First-principles data

rhombohedral BaPdZnIn intermetallic (R3m) was studied in hybrid DFT (HSE06), where its volume equals 27.4 Å³/atom.

MgHg2Zn2S5 (Imm2) was studied in DD-RSH-CAM, where its calculated smallest direct gap equals 2.156 eV.

Within DFT (PBEsol), monoclinic Ti<sub>2</sub>TaAl<sub>3</sub> intermetallic (P2/m) is found to have a density of states within about 0.2 eV of the Fermi level of 0.674 states/eV per atom, a shear modulus (Hill average) of 75.18 GPa, a Young's modulus (Hill average) of 190.3 GPa, a Drude plasma energy (mean over directions) of 4.511 eV, a resistivity times mean free path, ρλ (mean over directions) of 11.27 10⁻¹⁶ Ω m² and a Poisson's ratio (Hill average) of 0.266.

tetragonal Y<sub>3</sub>PtAg<sub>2</sub> intermetallic (P4/mmm) was studied in r2SCAN+SOC, where its density of states within about 0.4 eV of the Fermi level equals 0.645 states/eV per atom.

cubic ScRh<sub>3</sub> intermetallic (Pm-3m) (on the lattice of TaRh3) was studied in hybrid DFT (HSE06), where its lowest optical phonon at the zone centre (negative if imaginary) equals 179.2 cm⁻¹.

Au2AgZn (P4/mmm) was studied in DFT-LDA (remark: without LO-TO splitting), where its top optical phonon equals 208 cm-1.

NbTe2Br2 (P-1) was studied in HSE06+D3(BJ) (remark: without LO-TO splitting), where its top optical phonon equals 282 cm-1.

trigonal cesium potassium lithium telluride CsKLi<sub>2</sub>Te<sub>2</sub> (P-3m1) was studied in vdW-DF, where its volume equals 35.0 Å³/atom.